DFT results

Within DD-RSH-CAM, a B atom occupying a Zn lattice site in MgZnSe2 (space group P-4m2) (atomically ordered alloy) (remark: this method missed its lab check) is found to have a maximum stable charge state, q_max of 1 e and a q_min (lowest stable charge state) of -1 e.
Re on B's site in cubic BAs (space group F-43m) was studied in HSE06 (remark: a charge may not be stable), where its maximum stable charge state, q_max equals 0.00 e and its q_min (lowest stable charge state) equals -1 e.